| formula | space group | case | functional | remark | result |
|---|---|---|---|---|---|
| VRu2Be | Fm-3m | - | DFT (r2SCAN) | - | calculated bandgap energy 0.00 eV |
| tetragonal Cu2ZnSiTe4 | I-42m, No. 121 | (001) facet, same orientation, cut at a different position | r2SCAN+rVV10 | may be polar | surface energy σ 1.07 J/m² |